Calculated properties

Compound & System & Theory & Remark & Passivation reaction energy (negative if exothermic) exchanging atoms with O2 molecules (Fermi level at mid-gap of Si0.75Ge0.25) [eV] & Passivation reaction energy (negative if exothermic) from H2O, releasing H2 (Fermi level at mid-gap of Si0.75Ge0.25) [eV] \\
\hline
a Si dangling bond (backed by one Ge, one O and one Si) with added O near the interface of HfO2/SiO2 on Si0.75Ge0.25(001) strained to Si & 0.6 Å into the Si0.75Ge0.25 from interface 1, the upper (001) face of Si0.75Ge0.25 against SiO2 & r2SCAN & one site in one model; the site was built around H, so may be tight; a lower structure may be missing; the passivant also bonds to other atoms; not checked against measurements & -3.65 & -1.17 \\